r2SCAN+rVV10 predicts that monoclinic Tl2MgBr8 (C2/c, monoclinic) has a nearest-neighbour bond length d(Tl–Br) of 2.53 Å and a nearest-neighbour bond length d(Mg–Br) of 2.67 Å.